Computed values

[PBEsol] LiBa2Sr2B3N6 in Fmmm, #69: formation energy = -1.13 eV/atom
[r²SCAN+SOC] Sr2Cu4GeP3 in P-4m2, neutral Sr vacancy, 40-atom cell: mean density of states in a window of roughly ±0.4 eV centred on E_F = 0.335 states/eV per atom